At the HSE06 hybrid DFT level, MoCo3Si5 in P3m1 shows a volume of 12.9 Å³ per atom. At the HSE06 hybrid DFT level, Ba2BiTaO6 in R-3 (at 6 GPa) shows a ΔV/V of -3.941 %. According to DFT (PBEsol), Fe2NiB2 in P4/mbm (remark: without LO-TO splitting) has a highest phonon wavenumber at q = 0 (without LO–TO splitting) of 745 cm-1. According to WC, FeSc2SrO6 in R-3 has a density of states within about 0.2 eV of the Fermi energy of 0.549 states/eV per atom, a spin polarisation near the Fermi level of -100 % and a maximum site-projected spin moment of 1.627 μ_B. At the r2SCAN meta-GGA level, monoclinic zirconia (+2.25% shear deformation between [100] and [010]) (remark: doubtful) shows a hole conductivity effective mass (directional harmonic mean) of 2.590 m₀. At the PET-MAD-S 1.6 (machine-learned potential) level, AlGaInSb3 in P3m1 shows a Voigt–Reuss–Hill shear modulus of 24.15 GPa, an aggregate Young's modulus Y (VRH) of 61.79 GPa, a c11 of 82.74 GPa, a c12 of 29.97 GPa, a c13 of 25.68 GPa and a c33 of 92.18 GPa. At the PET-OMat-S (machine-learned potential) level, CdFe2O4 in Imma shows a volume of 12.3 Å³ per atom. At the DFT-LDA level, AlMnSbS in R3m (remark: not the ground state) shows a magnetic moment of 1.24 Bohr magnetons per atom. According to DSH, C6H3I3 in P2_12_12_1 has a calculated lowest direct band-gap energy E_dir of 5.305 eV. According to HSE06 hybrid DFT, Al3GaP2As2 in C2 has a calculated Eg of 1.93 eV. At the HSE06 hybrid DFT level, In3AgIr2Y3 in P-62m shows a calculated Eg of 0.00 eV. According to vdW-DF-cx, Ir2NpSi2 in P4/nmm (uniaxial strain ε = +0.75% along [001]) (remark: not the ground state) has a density of states within about 0.2 eV of the Fermi energy of 1.739 states/eV per atom, a spin polarisation near the Fermi level of 72.20 % and a maximum site-projected spin moment of 3.375 μ_B. At the SevenNet-l3i5 (machine-learned potential) level, NiPt2Rh3 in P3m1 (remark: not the ground state) shows a volume of 14.2 Å³ per atom. According to DFT (PBEsol), Ag4YBa in F-43m has an E_f of -0.11 eV/atom. According to r2SCAN+D3(BJ), hcp argon in P6_3/mmc (2 GPa) has a hole conductivity effective mass (directional harmonic mean) of 2.024 m₀. According to DFT (PBEsol), CdHgZn2Te4 in Pm has a hole conductivity effective mass (directional harmonic mean) of 0.106 m₀.